{"compound": "C₁₄H₁₀Cl₄", "space_group": "P2₁", "method": "HSE06", "calculated band gap [eV]": 4.73}